Simulation summary

Al2V2O7 (C2/c), (0 0 1) surface plane, 9.7 Å film; HISS; maximum spin magnetic moment on a single atom: 0.863 μ_B